## silylated SiO₂ (α-cristobalite, (101) face) with 2.4 –OSi(CH₃)₃ and 2.4 residual OH per nm², O atom (in CH2O; bonded to C, and to Si of the surface; accepting an H bond from O) of reacted HCHO (turned into C2H5O (with CH3 from the slab, on Si)), adsorbed at an areal density of 0.61/nm²
PBEsol ΔSCF on r2SCAN+rVV10 geometries results
remark: its lab check passed, but had no case like this; one of several forms of this termination; other products may be lower
binding energy E_b of the oxygen 1s level with respect to the vacuum level of the surface without adsorbates (calibrated to one measured line): 537.24 eV
O 1s relative binding energy (substrate line set to zero): 0.02 eV

## clean Cu₂O(111) slab, surface O atom (bonded to H and Cu, and to Si of the adsorbate; donating an H bond to O; 1.1 Å above the adsorbate-free surface's top heavy atom) beside reacted SiHMe3 (split into C3H9Si (on O) and OH (with O from the slab, with no bond to the surface)), adsorbed at an areal density of 0.81/nm²
r2SCAN ΔSCF on r2SCAN+rVV10 geometries results
remark: its lab check passed, but had no case like this; another termination may be more stable; the surface is metastable, as it has a lower form; includes a rearrangement of the slab; other products may be lower
binding energy E_b of the oxygen 1s level with respect to the vacuum level of the surface without adsorbates (calibrated to one measured line): 537.93 eV
O 1s relative binding energy (substrate line set to zero): 2.20 eV
ΔBE_initial(O 1s) vs. substrate peak: 0.50 eV
final-state contribution to the O 1s core-level shift relative to the substrate peak: 1.70 eV

## OH-terminated m-HfO₂(1̄11) (terminal OH: 2.3 nm⁻², bridging OH: 2.3 nm⁻²), surface O atom (bonded to 3 Hf, and to C of the adsorbate; 1.0 Å below the adsorbate-free surface's top heavy atom) beside intact adsorbed COS, adsorbed at an areal density of 0.76/nm²
PBEsol ΔSCF on r2SCAN+rVV10 geometries results
remark: its lab check passed, but had no case like this; at best metastable, as a reacted form is lower
binding energy E_b of the oxygen 1s level with respect to the vacuum level of the surface without adsorbates (calibrated to one measured line): 537.46 eV
O 1s relative binding energy (substrate line set to zero): 2.12 eV

## pristine Ru(0001), O atom (bonded to C, and to Ru of the surface; one of 3 alike) of intact adsorbed Cr(CO)6, adsorbed at an areal density of 0.99/nm²
r2SCAN ΔSCF on r2SCAN+rVV10 geometries results
remark: its lab check passed, but had no case like this; at best metastable, as a reacted form is lower
O 1s core-level binding energy (CLBE, Fermi-level reference, aligned to one measured peak): 530.82 eV